Computed values

Formula	Symmetry	Functional	Result
monoclinic La2Pd3Si2	C2/m, no. 12	r²SCAN	EFG Vzz (La) 11.6 ×10²¹ V/m²; quadrupole asymmetry parameter for lanthanum 0.96; size of the La NMR quadrupolar coupling CQ 57.7 MHz; highest nuclear quadrupole resonance frequency of lanthanum 11.1 MHz; EFG Vzz (Si) -2.38 ×10²¹ V/m²; quadrupole asymmetry parameter for silicon 0.43
orthorhombic YMgSi	Pnma, no. 62	r²SCAN	EFG Vzz (Si) 3.01 ×10²¹ V/m²; quadrupole asymmetry parameter for silicon 0.05
trigonal TlBaLaBr6	P-31c, no. 163	r²SCAN+rVV10	EFG Vzz (La) 2.74 ×10²¹ V/m²; quadrupole asymmetry parameter for lanthanum 0.00; size of the La NMR quadrupolar coupling CQ 13.6 MHz; highest nuclear quadrupole resonance frequency of lanthanum 2.92 MHz; EFG Vzz (Br) -6.88 ×10²¹ V/m²; quadrupole asymmetry parameter for bromine 0.71
triclinic RbCu2HgCl6	P-1, no. 2	r²SCAN+U+rVV10	EFG Vzz (Rb) -1.88 ×10²¹ V/m²; quadrupole asymmetry parameter for rubidium 0.57; size of the Rb NMR quadrupolar coupling CQ 6.07 MHz; highest nuclear quadrupole resonance frequency of rubidium 3.19 MHz
cubic YScZn4	F-43m, no. 216	r²SCAN	EFG Vzz (Y) 0.00 ×10²¹ V/m²; EFG Vzz (Sc) 0.00 ×10²¹ V/m²; EFG Vzz (Zn) 2.69 ×10²¹ V/m²; quadrupole asymmetry parameter for zinc 0.00; size of the Zn NMR quadrupolar coupling CQ 7.95 MHz; highest nuclear quadrupole resonance frequency of zinc 2.38 MHz
CrN2Se2	C2/m	r²SCAN+rVV10	EFG Vzz (Cr) -4.43 ×10²¹ V/m²; quadrupole asymmetry parameter for chromium 0.17; size of the Cr NMR quadrupolar coupling CQ 16.1 MHz; highest nuclear quadrupole resonance frequency of chromium 8.07 MHz; EFG Vzz (N) -11.5 ×10²¹ V/m²; quadrupole asymmetry parameter for nitrogen 0.01
Cu2ZnGeSe2S2	Pmn21	r²SCAN	EFG Vzz (Se) 27.6 ×10²¹ V/m²; quadrupole asymmetry parameter for selenium 0.31
hexagonal Ca3CuAl3Ge2	P-62m, no. 189	r²SCAN	EFG Vzz (Ca) -0.82 ×10²¹ V/m²; quadrupole asymmetry parameter for calcium 0.94; size of the Ca NMR quadrupolar coupling CQ 0.805 MHz; highest nuclear quadrupole resonance frequency of calcium 0.156 MHz; EFG Vzz (Cu) 1.37 ×10²¹ V/m²; quadrupole asymmetry parameter for copper 0.00